Simulation summary

Compound & Space group & Method & Remark & ΔH_mix relative to TaC (Fm-3m) and NbC (Fm-3m) [meV/atom] \\
\hline
TaNbC2 & P4/mmm, #123 & PBE & doubtful: it includes the strain energy of another functional's geometry & -3.151 \\